[MACE-MPA-0 (machine-learned potential)] MnFe2Co in P4mm, (110) surface, 7.9 Å film: E_surf = 2.33 J m⁻²
[DFT (r2SCAN)] GeSi3C3Sn in P3m1, In substituting for Ge, 1 in 4 (remark: doubtful: it includes the strain energy of another functional's geometry): substitution energy E_sub = 0.98 eV
[PBE+D3(BJ)] Hf2ZrSe6 in P-3m1, neutral Se-site vacancy (site 1 of 3), 36-atom cell (remark: doubtful: the moment doesn't fit the electron count, so bands are partly filled on this k-mesh): calculated E_LUMO − E_HOMO = 0.000 eV
[HSE06@PBE] wurtzite AlN (10-10) in P63mc, 10.8 Å film: calculated E_gap = 3.96 eV [lab value: bulk AlN (wurtzite, P63mc): band gap 5.9 eV (300 K)]
[LAK] Cs3As2I9 in P-3m1 (remark: doubtful): harmonic average of the effective mass of holes over crystal directions = 1.257 m0
[DFT (PBEsol)] Al5PAs3Sb (11-20) in R3m, 8.1 Å film: ionization potential (IP) = 5.20 eV
[AM05] Ge2Si3 in C2/m, (001) surface, 5.3 Å film, hydrogen-capped: calculated E_gap = 2.26 eV
[DFT (PBEsol)] CdZn4S5 (11-20) in R3m, 3.8 Å film: average nearest-neighbor distance = 2.261 angstrom, slab thickness between the outermost nuclei = 2.576 angstrom, shortest interatomic distance = 2.235 angstrom
[DFT (PBEsol)] FeCu in P4/mmm, (110) surface, 5.2 Å film: average nearest-neighbor distance = 2.437 angstrom, slab thickness between the outermost nuclei = 3.426 angstrom, shortest interatomic distance = 2.431 angstrom
[DFT (PBE)] 3R-WS2 in R3m: calculated E_gap = 0.90 eV [lab value: optical gap 2.07 eV (3R)]
[DFT (PBEsol)] BaThTe4 in C2/m: electronic density of states near the Fermi level (within about 0.4 eV) = 0.174 states/eV per atom, Hill shear modulus = 21.27 GPa, E_Hill = 53.85 GPa, ν (Hill average) = 0.266, polycrystalline longitudinal sound velocity = 3.056 km/s, shear sound speed (polycrystalline) = 1.726 km/s
[PET-OMat-S (machine-learned potential)] Ge3C in P3m1: lowest zone-center optical phonon frequency (negative if imaginary) = 76.16 cm^-1
[DFT (PBEsol)] L12 Ni3Mn in Pm-3m, Al substituting for Mn, 1 in 8: electronic density of states near the Fermi level (within about 0.4 eV) = 1.010 states/eV per atom, spin polarisation in the vicinity of the Fermi level = 10.98 %, net spin magnetization integrated over the cell = 32.4 μ_B, maximum local spin moment = 3.088 μ_B
[DFT (PBE)] HfTi4N5 in R-3m: electronic density of states near the Fermi level (within about 0.4 eV) = 0.411 states/eV per atom
[rVV10] MgHgSe2 in R3m (remark: doubtful: the gap is so narrow that the bands may be crossed or inverted): calculated E_gap = 0.12 eV
[DFT (r2SCAN)] SnSi5C6 in C2, neutral C-on-Si antisite defect (site 1 of 3), 36-atom cell: average nearest-neighbor outward relaxation at the defect site = -0.195 angstrom, largest host-atom relaxation distance = 0.212 angstrom
[HSE06@PBE] scheelite-type CaSeO4 (0 0 1), 8.7 Å film: calculated direct band gap = 5.571 eV
[HSEsol] SnSSe in Cm, Bi substituting for Sn (next to 3 S and 3 Se), 12.5% Bi: calculated E_LUMO − E_HOMO = 0.000 eV
[HSE06@PBE] ZrSiN2F2, (010) film, about 7 Å thick (on the ordered crystal's own axes), with H for the outermost F: ionization potential (IP) = 6.39 eV
[DFT (PBEsol)] Ti2CuAl (1 1 0) in Pmmm, 9.3 Å film: electronic density of states near the Fermi level (within about 0.2 eV) = 1.184 states/eV per atom
[r²SCAN+D3(BJ)] In2GaSe3 in P1, Sn substituting for Ga (site 2 of 2), 1 in 6: substitution energy E_sub = 1.58 eV
[PBEsol+D3(BJ)] alpha-quartz GeO2, neutral Ge-site vacancy, 27-atom cell, Ge-rich (remark: doubtful: it includes the strain energy of another functional's geometry): defect formation enthalpy ΔH_f = 11.19 eV
[WC] hexagonal Na3Sb in P63/mmc, Bi substituting for Sb, 1 in 6: calculated largest energy gap near the Fermi level = 0.311 eV, calculated E_LUMO − E_HOMO = 0.311 eV [lab value: Na3Sb (hexagonal, P63/mmc): band gap 1.1 eV (n-type photocathode)]
[rev-vdW-DF2] SnPtSSe3 in C2/m: harmonic average of the effective mass of holes over crystal directions = 0.299 m0, Hill shear modulus = 23.94 GPa, E_Hill = 59.66 GPa, ν (Hill average) = 0.246